bare AlN(10-10), band of the symmetric C-H stretch of CH3 bonded to N (2 modes per cell) at the reacting site after the step SiMe3(NMe2) → SiMe3* + NMe2*, 0.9 nm² surface cell | rev-vdW-DF2 (remark: the product may have lower forms) | mean bond length ⟨r⟩ of the stretching bonds: 1.112 Å
gaseous WH5⁺, triplet, rearranged, cation of: tungsten pentahydride | ωB97X-D3(BJ) | net atomic charge of tungsten in the Hirshfeld scheme: 0.86 e | min. signed Hirshfeld charge on one H atom: -0.04 e | Hirshfeld charge of the most positive hydrogen atom: 0.11 e | Hirshfeld ρ_s(W): 1.86 | lowest Hirshfeld spin population on a single H atom: 0.02 | maximum Hirshfeld atomic spin population for H: 0.04
the sublimation 1/2 Ga2(C7H8NO)2(Me)4(s) → GaC9H14NO(g) (C7H8NO has SMILES CC([O-])c1ccccn1), molecular crystal, space group P2/c, 2 formula units per primitive cell | r²SCAN-D4//rev-vdW-DF2 (remark: the same calculation in rev-vdW-DF2 missed its lab check on differences between like compounds) | sublimation energy at 0 K without ZPE: 120.4 kJ/mol | subl. enthalpy (298 K, ΔE_static − 2RT approximation): 115.4 kJ/mol
Si(100)-(2×1), with one OH and one H on each dimer, and every OH on the same side of the row, C atom (in C6H16HfN2; bonded to 2 H, N and C; one of 2 alike) of the adsorbed product of the step O-H* + O-Hf(NEtMe)3* → (O)2Hf(NEtMe)2* + HNEtMe (earlier: Hf(NEtMe)4 binds at O-H and loses NEtMe as HNEtMe), coverage 0.85 per nm² | r²SCAN ΔSCF on r²SCAN+rVV10 geometries (remark: its lab check passed, but had no case like this; the product may have lower forms) | C 1s core ionization energy (relative to the vacuum level of the surface with no adsorbate, calibrated using one experimental peak): 290.29 eV